Calculated properties

Calculations on H at an interstitial site (H_{i}) in diamond-cubic Ge [Fd-3m, no. 227] (at the measured lattice, charge 0, spin 1/2, about D3d symmetry, nucleus: Ge with 4 Ge at 2.43 to 2.45 Å, 5.92 Å from the atom with the most spin, mean of 6 alike) with HSE06 (remark: this charge is never the stable one; probably depends on the cell's size; the isotropic part lacks core polarization) yield a ⁷³Ge hyperfine principal value A1 (ordered by increasing magnitude) of -18.5 MHz, a ⁷³Ge A-tensor principal component (second largest in magnitude) of -18.8 MHz and a largest-magnitude principal value of the ⁷³Ge hyperfine tensor of -20.0 MHz.